Computed values

| compound | symmetry | case | method | remark | result |
|---|---|---|---|---|---|
| Cu (copper) | Fm-3m | Sn impurity on the (100) surface, on unreconstructed stepped (9 -1 1) with 11.4 Å terraces and step edges parallel to [011], one Sn every 7.6 Å along the step direction | r2SCAN+rVV10 on rescaled PBEsol geometries | not checked against measurements | terrace-to-step segregation energy (lowest-energy site on each, positive for enrichment at steps) 0.11 eV; change in step energy per unit length on moving Sn from the terrace to the step -15 meV/Å; base-10 logarithm of the occupation of the most favourable step site relative to the most favourable terrace site (dilute Boltzmann approximation, 25 °C) 1.9; base-10 logarithm of the occupation of the most favourable step site relative to the most favourable terrace site (dilute Boltzmann approximation, 200 °C) 1.2; base-10 logarithm of the occupation of the most favourable step site relative to the most favourable terrace site (dilute Boltzmann approximation, 400 °C) 0.9 |
| Mo (molybdenum) | Im-3m | atomic hydrogen adsorbed on the (110) surface, on unreconstructed stepped (5 4 -1) with 11.5 Å terraces and step edges parallel to [1-11], one H every 8.1 Å along the step direction | r2SCAN+rVV10 on rescaled PBEsol geometries | not checked against measurements | terrace-to-step segregation energy (lowest-energy site on each, positive for enrichment at steps) 0.09 eV; change in step energy per unit length on moving H from the terrace to the step -12 meV/Å; base-10 logarithm of the occupation of the most favourable step site relative to the most favourable terrace site (dilute Boltzmann approximation, 25 °C) 1.6; base-10 logarithm of the occupation of the most favourable step site relative to the most favourable terrace site (dilute Boltzmann approximation, 200 °C) 1.0; base-10 logarithm of the occupation of the most favourable step site relative to the most favourable terrace site (dilute Boltzmann approximation, 400 °C) 0.7 |
| Ru | P63/mmc | adsorbed atomic H on the (0001) surface, unreconstructed, with the B step (close-packed, with a triangular microfacet), on the vicinal (01-19) surface with terraces 10.5 Å wide on average, between A and B steps in turn, one H per 8.1 Å of step | DFT-PBEsol | not checked against measurements; the binding is too near zero to tell its sign | terrace-to-step segregation energy (lowest-energy site on each, positive for enrichment at steps) 0.03 eV; change in step energy per unit length on moving H from the terrace to the step -4 meV/Å; base-10 logarithm of the occupation of the most favourable step site relative to the most favourable terrace site (dilute Boltzmann approximation, 25 °C) 0.6; base-10 logarithm of the occupation of the most favourable step site relative to the most favourable terrace site (dilute Boltzmann approximation, 200 °C) 0.3; base-10 logarithm of the occupation of the most favourable step site relative to the most favourable terrace site (dilute Boltzmann approximation, 400 °C) 0.2 |